DFT results

Crystal & Space group & Case & Theory & Result & expt. \\
\hline
Zr$_{2}$Se$_{3}$ & C2/m & - & r²SCAN+rVV10 & density 6.09 g/cm³; energy above competing phases 11 meV/atom; cohesive energy 5.60 eV/atom; states at Fermi level 0.49 per eV per atom & - \\
PbO & Aem2 & - & r²SCAN+rVV10 & energy of formation -1.26 eV per atom & PbO (litharge, P4/nmm): formation enthalpy -219 kJ/mol (298 K) \\
Ge$_{9}$As & R3m & - & r²SCAN+rVV10 & volume 22.6 Å³ per atom & - \\
BaLi$_2$Se$_4$Sn & No. 121 & - & the study of doping limits (r²SCAN, against HSE06's band edges) & p-type doping limit above the valence-band top 0.02 eV; n-type doping limit below the conduction-band bottom 0.55 eV; higher doping limit 0.55 eV & - \\
CaN$_{4}$ & Cmmm & - & r2SCAN meta-GGA & density 1.82 g/cm³; energy above competing phases 62 meV/atom; cohesive energy 4.58 eV/atom; states at Fermi level 0.41 per eV per atom & - \\
SrPdO$_{3}$ & Pnma & - & r²SCAN+rVV10 & density 6.54 g/cm³; energy above competing phases -36 meV/atom; cohesive energy 4.70 eV/atom & - \\
InS & Pbca & - & HSE06 hybrid DFT & calculated least direct gap 2.65 eV & InS (β, orthorhombic): smallest direct gap 2.58 eV \\
Ag$_{14}$Sb$_{12}$O$_{37}$ & R3 & element: Ag, temperature: 600, vacancies: 0 & PET-MAD corrected by LDA, by classical dynamics & log10 of Ag's tracer diffusion coefficient (or its upper limit) at 600 K in the perfect crystal, in dynamics under a potential corrected by DFT -5.48 cm²/s; activation energy of Ag's diffusion in the perfect crystal, in dynamics under a potential corrected by DFT 0.21 eV & - \\
NaAlSi & P4/nmm & - & r2SCAN meta-GGA & shear modulus 28 GPa; Young's modulus 69 GPa & - \\
MgAl$_{2}$Te$_{4}$ & Pna2$_{1}$ & - & r²SCAN+rVV10 & energy of formation -0.68 eV per atom & - \\
Bi$_{6}$TiF$_{22}$ & P$\bar{1}$ & - & r2SCAN meta-GGA & bulk modulus 40 GPa & - \\
Hf5Ta2N10 & C2/m & (001) surface & r2SCAN meta-GGA & surface energy 1.31 J/m² & - \\
CdCl2 & P-3m1 & - & r²SCAN+rVV10 & mean electron mass 0.38 electron masses & - \\
Mg$_{31}$SnO$_{32}$ & Pm$\bar{3}$m & - & r2SCAN meta-GGA & density 3.77 g/cm³; energy above competing phases 65 meV/atom; cohesive energy 5.17 eV/atom & - \\
Ba$_{3}$GeTe$_{5}$ & I4/mcm & - & r²SCAN+rVV10 & energy of formation -1.38 eV per atom & - \\
ErScBi$_{2}$ & P$\bar{3}$m1 & - & r²SCAN+rVV10 & energy of formation -0.94 eV per atom & - \\
MgHg$_{2}$ & P6$_{3}$/mmc & - & r²SCAN+rVV10 & calculated band gap 0.00 eV & MgHg2 (tI6 (MoSi2), I4/mmm): band gap 0 eV (a metal, no gap) \\
CuAu-I ordered InGaAs$_{2}$ & P$\bar{4}$m2 & - & r²SCAN+rVV10 & bulk modulus 66 GPa & - \\
MgFeAl$_{2}$Cr$_{2}$O$_{8}$ & Imm2 & - & r2SCAN meta-GGA & volume 9.9 Å³ per atom & - \\
In2Ti4N5 & R-3m & neutral In vacancy, In-rich & r2SCAN meta-GGA & defect formation energy 0.45 eV & - \\
MnFe$_{5}$Al$_{6}$ & Cmmm & - & r2SCAN meta-GGA & shear modulus 70 GPa; Young's modulus 178 GPa & - \\
CdBeSe2 & I-42d & - & r²SCAN+rVV10 & density 5.28 g/cm³; energy above competing phases 22 meV/atom; cohesive energy 3.46 eV/atom & - \\
GaAsSe & R$\bar{3}$m & - & r2SCAN meta-GGA & shear modulus 15 GPa; Young's modulus 36 GPa & - \\
(100)-oriented Be$_{6}$SiCl$_{4}$F$_{12}$ surface & I$\bar{4}$3m & - & r2SCAN meta-GGA & surface energy 0.54 J/m² & - \\
2H-VS$_{2}$ & P6$_{3}$/mmc & - & r²SCAN+rVV10 & shear modulus 30 GPa; Young's modulus 75 GPa & - \\
Sr3PtBi2 & Pnma & (102) surface & r²SCAN+rVV10 & work function 2.94 eV & - \\
SrCu$_{3}$O$_{4}$ & Cmmm & - & HSE06 hybrid DFT & largest atomic moment 0.69 μB; magnetisation 0.00 T; lead of parallel spins over the best other order -108 meV per magnetic atom & - \\
Sc4Zr9S24 & P-31m & (0001) surface & r²SCAN+rVV10 & ionization potential 6.11 eV & - \\
Hg3Zn3Se4S2 & I-42d & - & r2SCAN meta-GGA & net moment 0.00 μB per atom & - \\
YCrWO6 & Pna21 & - & HSE06 hybrid DFT & calculated least direct gap 3.70 eV & - \\
Cu4HfTe4 & I-42m & - & HSE06 hybrid DFT & calculated least direct gap 2.25 eV & - \\
Pd$_{6}$AsS & P2$_{1}$/c & - & HSE06 hybrid DFT & calculated band gap 0.00 eV & - \\